Calculated properties

Calculations on a surface Zr atom (bonded to 6 O, and to O of the adsorbate; 1.6 Å below the adsorbate-free surface's top heavy atom; one of 2 alike) beside intact adsorbed acetylacetone (enol) on monoclinic ZrO2(-111) hydroxylated to 4.5 bridged OH groups/nm² (surface coverage 0.75 nm⁻²) with r²SCAN+rVV10 (remark: at best metastable, as a reacted form is lower; a bond of the surface opens) yield a shortest Zr–O bond length of 2.02 Å, a maximum bond distance r_max(Zr–O) of 2.31 Å and a zirconium–oxygen bond distance to the adsorbate of 2.48 Å.